Computed values

## cubic magnesium silicide(111), 14.6 Å thick film
DFT (LDA) results
valence band maximum below the vacuum level: 3.5 eV

## orthorhombic Nb6Mo5Co(001) (Immm), 13.5 Å thick film
PET-OMat-S (machine-learned potential) results
surface energy γ: 2.6 J m⁻²

## cubic SnCoGe(110) (F-43m), 18.7 Å thick film
DFT-PBEsol results
electron work function: 4.6 eV

## trigonal InBi4Se7 (P-3m1), neutral selenium vacancy (V_Se) (site 2 of 4), periodic cell with 36 atoms
vdW-DF results
density of states within about 0.4 eV of the Fermi energy: 0.184 states/eV per atom